Calculated properties

| compound | space group | case | functional | remark | static permittivity |
|---|---|---|---|---|---|
| SrCa4O5 | C2/m | (001)-plane biaxial strain: +0.8% | r2SCAN | - | 16.1 |
| BaTaNbO6 | Cm | -0.75% uniaxial strain along [001] | r2SCAN | - | 14.8 |
| In2B3N5 | I-4m2 | - | PBEsol | doubtful: two programs disagree under PBEsol | 18.8 |
| La6N2O2SeS3 | Cm | - | PBEsol | - | 18.4 |